DFT results

BaCuAlSi2S7 (space group P31)
functional: r2SCAN meta-GGA
strain at the best simple match to GaAs(111) that keeps its symmetry: 2.2 %